Computed values

1. Al5CoMoTi (P4/mmm, tetragonal): RPBE computed band gap 0.0 eV